Computed values

crystal	symmetry	case	method	work function [eV]
ordered In0.5Ga0.5N (010) surface	R-3m	6.4 Å thick layer	PBE	4.6
ordered CoGe0.5Si0.5 (001) surface	P2_1	4.5 Å thick layer	LAK	4.5
ReSTe	F-43m	(001) surface, 5.1 Å film	BLYP	4.5
MoSi3C4 (11-20) surface	P3m1	7.7 Å thick layer	PBEsol	4.9